Computed values

[r2SCAN] AuRuV₂ in P4/nmm: magnetization M = 0.00 μB/atom
[r2SCAN+rVV10] GaCo₈Ca₃SrKGe₇ in I4mm (remark: the magnetic order is undecided): max. atomic moment = 0.65 Bohr magnetons, magnetization = 0.00 T, unsigned degree of spin polarisation at E_F = 0.00 %, energy by which FM order is favored over the best competing order = -2 meV per magnetic atom
[DD-r2SCANH] Si₃₉C₄₁ in C2: theoretical bandgap = 2.46 eV
[r2SCAN] AlLi₅Te₄ in P2₁/m: atomic volume = 25.0 A^3/atom
[r2SCAN] Au₂CoZr₆ in P6̄2m: atomic volume = 20.2 A^3/atom
[r2SCAN] ordered Mg₀.₆Hg₀.₄BeF₄ in Fddd: K_0 = 96 GPa
[r2SCAN] Na2Th2Ir5Si5 in P4/nmm: atomic volume = 19.2 A^3/atom
[r2SCAN] In₂MgO₄ in P4₁22: K_0 = 155 GPa
[RPBE] (0001) SnPtRh₂ surface in R3̄m (remark: on (0001), nearest to Pt): DFT-RPBE H₂ dissociation barrier starting from the gas-phase molecule = 0.23 eV, RPBE transition-state energy for H₂ dissociation = 0.23 eV
[r2SCAN+rVV10] CoMgLiO₃ in C2/m: volumetric mass density = 4.63 g/cc, decomposition energy ΔE_d (compound minus competing phases) = 26 meV/atom, E_coh = 5.00 eV/atom
[r2SCAN+rVV10] Bi₄Pt₃La₃ in I4̄3d: K_0 = 84 GPa
[r2SCAN] NiScAs in F4̄3m: atomic volume = 16.2 A^3/atom